bismuth interstitial in hydrogenated silicon nitride glass (SiN:H), 20 at.% hydrogen, charge 0 e, most stable site in each amorphous cell, cell-averaged / r2SCAN (remark: this method missed its lab check; the glass is a bond-switching model) / minimum interatomic distance to Bi 2.29 angstrom